{"formula": "monoclinic NaHS", "sg": "P21/m, No. 11", "xc": "evGW0@r2SCAN", "calculated band gap [eV]": 6.03}
{"formula": "tetragonal La2AuAl7", "sg": "P4mm, No. 99", "xc": "DFT-PBEsol", "V/N [Å³ per atom]": 20.6}
{"formula": "Na2LiN9", "sg": "C2/m", "xc": "DFT-HSE06", "calculated band gap [eV]": 5.14}
{"formula": "AlB2-type CaSi2", "sg": "P6/mmm, No. 191", "case": "under an applied pressure of 2.5 GPa", "xc": "DFT (LDA)", "minimum optical phonon frequency ω_min at the Γ point (imaginary modes negative) [cm⁻¹]": -51.19}
{"formula": "tetragonal YRu2SiP", "sg": "I4mm, No. 107", "xc": "MACE-MPA-0 (machine-learned potential)", "Voigt–Reuss–Hill shear modulus [GPa]": 77.06, "Young's modulus (Voigt–Reuss–Hill average) [GPa]": 195.2, "c11 [GPa]": 254.5, "c12 [GPa]": 98.86, "c13 [GPa]": 88.13, "c33 [GPa]": 203.6}
{"formula": "tetragonal ordered AlP0.8As0.2", "sg": "I-4m2, No. 119", "xc": "PET-OMAD-S (machine-learned potential)", "Voigt–Reuss–Hill shear modulus [GPa]": 41.24, "Young's modulus (Voigt–Reuss–Hill average) [GPa]": 105.5, "c11 [GPa]": 143.1, "c12 [GPa]": 34.91, "c13 [GPa]": 61.13, "c33 [GPa]": 116.2}
{"formula": "hexagonal Ti6CN5", "sg": "P-6m2, No. 187", "xc": "DFT-PBEsol", "calculated band gap [eV]": 0.00}
{"formula": "tetragonal Cs2MgPbSe4", "sg": "I-42m, No. 121", "case": "fixed Cs2MgPbTe4 cell", "xc": "DD-r2SCANH", "calculated band gap [eV]": 2.62}
{"formula": "cubic La2CdSi", "sg": "Fm-3m, No. 225", "xc": "DFT-r2SCAN", "dimensionless electron–phonon coupling λ_el-ph": 0.559, "mean free path l_e of conduction electrons at room temperature [nm]": 4.476}
{"formula": "monoclinic Ta2WGeSi5", "sg": "C2, No. 5", "xc": "DFT-PBEsol", "remark": "without LO-TO splitting", "maximum zone-center phonon frequency (no LO-TO splitting) [cm⁻¹]": 414}
{"formula": "orthorhombic KPH2", "sg": "Imm2, No. 44", "xc": "evGW0@r2SCAN", "calculated band gap [eV]": 4.50}
{"formula": "trigonal BaNbBiO6", "sg": "P312, No. 149", "xc": "DFT-r2SCAN", "remark": "without LO-TO splitting", "maximum zone-center phonon frequency (no LO-TO splitting) [cm⁻¹]": 689}